Calculated properties

Mg3Y2Co2 (space group C2/m) by MACE-MPA-0 (machine-learned potential) -> bulk modulus 54 GPa
KHgTlCl6 (space group P312) by PBEsol -> bulk modulus 15 GPa
Ba2ZrSnO6 (space group P4/mmm) by MACE-MPA-0 (machine-learned potential) -> bulk modulus 141 GPa
AgIn4I5 (space group R-3m) by PBEsol0 -> bulk modulus 21 GPa
SiF4 (space group I-43m) by vdW-DF3-opt2 -> bulk modulus 10 GPa
CeCoNiP2 (space group P4/nmm) by SevenNet-l3i5 (machine-learned potential) -> bulk modulus 165 GPa
ZrPtO4 (space group I4_1md) by MACE-MPA-0 (machine-learned potential) -> bulk modulus 191 GPa
LaBiCu2O4 (space group P-3m1) by HSE06 -> bulk modulus 102 GPa
cubic NaTaO3 by BLYP -> bulk modulus 188 GPa
Y3Ni4As4 (space group Immm) by PBEsol -> bulk modulus 126 GPa
LiNbCoAl (space group F-43m) by SG4 -> bulk modulus 155 GPa
MnInAl2 (space group I4/mmm) by MACE-MPA-0 (machine-learned potential) -> bulk modulus 67 GPa